[PBEsol on r2SCAN geometries] RhSi (Pnma), Sn migration by the vacancy mechanism, on Si's site, paired with a vacancy of Si, axes b < a < c (remark: the same calculation in r2SCAN missed its lab check): activation energy of diffusion at a fixed vacancy concentration = 1.10 eV